Computed values

crystal & case & theory & remark & stable charge state at the a-Al$_2$O$_3$ VBM [e] & most stable charge state when E$_F$ lies at the CBM of a-Al$_2$O$_3$ [e] \\
\hline
an O vacancy with added Cl near the interface of amorphous Al2O3 on amorphous SiO2 & 0.6 Å into the amorphous Al2O3 from interface 1 & DFT-r2SCAN & one site in one model; shallow levels aren't counted; includes a wider rearrangement of the stack; its depth differs with its charge & 1 & -1 \\